First-principles data

alpha-potassium octahydridotriborate / r2SCAN / single-axis rms displacement u_rms (K, 0 K) 0.077 Å / single-axis rms displacement u_rms (B, 0 K) 0.086 Å / single-axis rms displacement u_rms (H, 0 K) 0.162 Å
Y2Ni2In (space group Cmmm) / r2SCAN / single-axis rms displacement u_rms (Y, 0 K) 0.040 Å / single-axis rms displacement u_rms (Ni, 0 K) 0.047 Å / single-axis rms displacement u_rms (In, 0 K) 0.041 Å